Calculated properties

1. silicon dangling bond with one oxygen and two silicon neighbors close to the interface of a HfO2/SiO2 bilayer on Si(001) (model 2), 0.5 Å into the Si from interface 1, the upper (001) face of Si against SiO2, total charge 0, reaction: Si• + HCl → Si-Cl + H: LC-ωPBE (remark: one path at one site in one model; not checked against measurements) EIS relative to neutral DB + HCl(g) 0.01 eV, ΔETS vs. DB⁰ + HCl(g) 0.81 eV, EFS − E(DB⁰) − E(HCl, gas) 0.01 eV, reaction energy for infinitely separated reactants and products -0.06 eV
2. Ge dangling bond back-bonded to three Si atoms near the SiO2/relaxed Si0.75Ge0.25(001) interface, 0.5 Å into the Si0.75Ge0.25 from interface 2, total charge 0, reaction: Ge• + HCl → Ge-Cl + H: RPBE (remark: one path at one site in one model; the released atom ends up bonded, not free; not checked against measurements) EIS relative to neutral DB + HCl(g) 0.56 eV, ΔETS vs. DB⁰ + HCl(g) 1.40 eV, EFS − E(DB⁰) − E(HCl, gas) 0.74 eV